First-principles data

1. MoPt5 [#65]: PET-OMat-S (machine-learned potential) (remark: without LO-TO splitting) top optical phonon 185 cm⁻¹